First-principles data

r²SCAN run on In-Zn-O in the amorphous phase (In:Zn at. ratio 2:1), O atom (bonded to 4 In at 2.16 to 2.39 Å), melt-quench model no. 5, without defects (remark: such values missed their lab check; a learned potential made the glass) finished: ¹⁷O quadrupole coupling C_Q (eQV_zz/h) = 4.25 MHz, EFG asymmetry parameter η = 0.25
rev-vdW-DF2 run on the reaction MoO2Cl2* → MoO2Cl* + Cl* on Si-terminated Mo3Si(110) precovered with 14.8 H per nm², 1.35 nm² cell (remark: the layer rearranges into a higher form than its reference, and a lower one may exist) finished: Mo–Cl distance in the transition state, breaking bond = 3.03 Å, ν_imag of the transition state (magnitude, slab frozen) = 53 cm-1, Q_ads^TS (Bader, net) = -2.39 e, ZPE correction to E_a,fwd = -0.02 eV
rev-vdW-DF2 run on bare Ag(111) surface, ordered monolayer of the alcohol C12H26O (R-OH → RO* + ½ H2, R = dodecyl), 3.97 molecules/nm², 2 per cell (remark: this kind of calculation missed its lab check) finished: SAM thickness (uncoated surface's top atom to molecules' top atom, H atoms excluded) = 12.5 Å
optB86b-vdW on r2SCAN geometries run on NbN (niobium mononitride) (P-6m2, no. 187), Pd_Nb center (remark: not checked against measurements) finished: dissolution energy of Pd with elemental bulk Pd and Nb as reference states = 3.88 eV
r²SCAN run on In-Ga-Zn oxide (amorphous, 2:1:2 metal atomic ratio), In atom (bonded to 4 O; 3.82 Å from the defect) at an O vacancy (charge +2; the missing O was bonded to 1 In, 1 Ga and 1 Zn; nearest metals Zn at 2.7 Å, Zn at 2.7 Å, Ga at 2.8 Å, In at 3.1 Å and Ga at 3.6 Å) (remark: not checked against measurements; a learned potential made the glass; includes a lasting rearrangement of the glass; without the cell's charged background, about 0.2 eV higher per unit of positive charge; with the core hole its sign may differ) finished: ΔE_B(In 1s, initial state) with respect to the pristine-film In average = 0.11 eV, initial-state chemical shift of the In 1s XPS binding energy from the same atom's defect-free value = -0.03 eV
r²SCAN run on Ga-Zn-O in the amorphous phase (Ga:Zn at. ratio 2:1), O atom (bonded to 2 Ga and 1 Zn at 1.82 to 1.97 Å) (the higher in coupling of 2 such), melt-quench model no. 8, without defects (remark: such values missed their lab check; a learned potential made the glass) finished: ¹⁷O quadrupole coupling C_Q (eQV_zz/h) = 5.95 MHz, EFG asymmetry parameter η = 0.51
optB86b-vdW on r2SCAN geometries run on AlCTa2 (P63/mmc, no. 194), Au_Al center (remark: not checked against measurements) finished: dissolution energy of Au with elemental bulk Au and Al as reference states = 0.37 eV
HSE06 on r2SCAN geometries run on low-density amorphous InGaZnO4 (5.24 g/cm³), O atom (bonded to 1 In and 2 Zn; 3.94 Å from the defect) at an O vacancy (charge +2; the missing O was bonded to 1 In, 1 Ga and 1 Zn; nearest metals Zn at 1.8 Å, In at 2.3 Å, Ga at 2.5 Å, Ga at 3.5 Å and In at 4.0 Å) (remark: such values missed their lab check; a learned potential made the glass; includes a lasting rearrangement of the glass) finished: ¹⁷O quadrupole coupling C_Q (eQV_zz/h) = 5.74 MHz
r²SCAN run on In-Ga-Zn oxide (amorphous, 3:1:2 metal atomic ratio), O atom (bonded to 1 In and 2 Ga; 2.70 Å from the defect) at an O vacancy (charge 0; the missing O was bonded to 4 In; nearest metals In at 2.0 Å, In at 2.1 Å, In at 2.2 Å, In at 2.6 Å and Ga at 3.5 Å) (remark: such values missed their lab check; a learned potential made the glass; includes a lasting rearrangement of the glass) finished: ¹⁷O quadrupole coupling C_Q (eQV_zz/h) = 5.41 MHz, EFG asymmetry parameter η = 0.13
r2SCAN+rVV10 run on hydroxylated monoclinic HfO2(-111), with 2.3 terminal OH and 2.3 bridging OH per nm², reaction O-H* + O-Mg(C5H5)* → (O)2Mg* + CpH (later ligand exchange; following O-H* + MgCp2 → O-Mg(C5H5)* + CpH; the grafted Mg is bonded to two O and one OH of the surface), 1.31 nm² cell finished: TS partial charge on the reacting O atom (Hirshfeld partitioning) = -0.46 e, TS partial charge on the reacting H atom (Hirshfeld partitioning) = 0.05 e, TS partial charge on the reacting Mg atom (Hirshfeld partitioning) = 0.44 e, highest occupied level of the slab relative to the vacuum level after the reaction and removal of any gaseous product = -5.78 eV, post-reaction slab LUMO (vs. vacuum, any volatile product removed) = -1.61 eV
optB88-vdW on rev-vdW-DF2 geometries run on unfunctionalized TiN(100), ordered monolayer of the phosphonic acid C18H39O3P (R-PO(OH)2 → RPO3H* + ½ H2, R = octadecyl), 3.74 molecules/nm², 1 per cell (remark: not checked against measurements) finished: monolayer formation energy per molecule from the uncoated substrate and the vapor (negative values favorable) = -5.27 eV
RPBE on rescaled r2SCAN geometries run on Ta2N (tantalum heminitride) (P-31m, no. 162), He bound to the N vacancy, the lowest of the inequivalent N sites, He coordinated by 3 Ta, vacancy formation included, He referenced to He gas, removed N to the pure element (remark: not checked against measurements) finished: solution energy without ZPE correction = 6.39 eV, dissolution energy with r2SCAN zero-point correction = 6.50 eV